Calculated properties

compound & space group & theory & calculated smallest direct gap [eV] \\
\hline
K$_{3}$TaTe$_{4}$ & I-43m & HSE06 hybrid DFT & 1.86 \\
Cs$_{4}$RaSbBr$_{3}$ & R3m & HSE06 hybrid DFT & 1.51 \\